First-principles data

1. Pu2HBr3 [C2/m, #12]: r2SCAN+U computed SOC-corrected band gap 0.00 eV
2. Ta6Nb3Au [P21/m]: r2SCAN computed SOC-corrected band gap 0.00 eV
3. Ba2NiPd3Sn4 [P-4m2]: r2SCAN computed SOC-corrected band gap 0.00 eV
4. Cs4PaO5 [I4, #79]: r2SCAN+rVV10 computed SOC-corrected band gap 0.18 eV